First-principles data

LAK ΔSCF on r2SCAN geometries predicts that an In atom (with a share of the trapped electrons; neighbours O at 2.15, 2.15, 2.27 and 2.45 Å; nearest metal In at 2.97 Å; 3.25 Å from the defect) at interstitial H (charge -1; as a hydroxyl; nearest metals Ga at 2.4 Å, In at 2.6 Å, In at 2.7 Å, Ga at 2.7 Å and Ga at 2.9 Å) in amorphous InGaZnO4 of low density (5.53 g/cm³) (remark: not checked against measurements; a learned potential made the glass; metals trap two of the electrons, and in HSE06 such forms are almost never as stable as charge +1; without the cell's charged background, about 0.2 eV higher per unit of positive charge) has an In 3d chemical shift in binding energy, referenced to the average of all In sites in the defect-free film of -0.58 eV.